revPBE run on InAl2GaS6 (R3), +1.2% biaxial strain in the (11-20) plane finished: m_e* = 0.16 m0